compound & symmetry & functional & result \\
\hline
SrBe2AsP & No. 107 & DFT-r2SCAN & conduction-band effective mass parallel to the ab plane 0.43 m_e; m_e*[001] 2.3 m_e \\
NaAg5Cl12 & No. 2 & r2SCAN+rVV10 shifted to the HSE06 gap & 589 nm refractive index along an indicatrix axis inclined at 56° to a 2.00; refractive index at 589 nm nearly normal to the ab plane 2.33; refractive index at 589 nm for light polarized at 33° to b 2.86 \\